At the DFT (LDA) level, cubic AgLa5S8 (space group F-43m) shows a formation energy of -1.9 eV/atom.

At the DFT-PBEsol level, tetragonal ZnCdMg2O4 (space group P4mm) shows a formation energy of -1.9 eV/atom.

According to TM, trigonal RuNb3TaN5 (space group P3m1) has a formation energy of -0.8 eV/atom.

According to HSE06+D3(BJ), triclinic W4Se3S3Te2 (space group P1) has a formation energy of -0.6 eV/atom.

At the SCAN level, cubic RuLuNaH6 (space group F-43m) (remark: doubtful: it includes the strain energy of another functional's geometry) shows a formation energy of -0.6 eV/atom.

At the AM05 level, cubic ordered NaCl0.75Br0.25 (space group Pm-3m) shows a formation energy of -1.7 eV/atom.

According to DFT-HSE06, monoclinic Cd6SeS3Te2 (space group C2) has a formation energy of -0.7 eV/atom.

At the rev-vdW-DF2 level, monoclinic MoNbGe4 (space group C2/m) (remark: doubtful: it includes the strain energy of another functional's geometry) shows a formation energy of -0.2 eV/atom.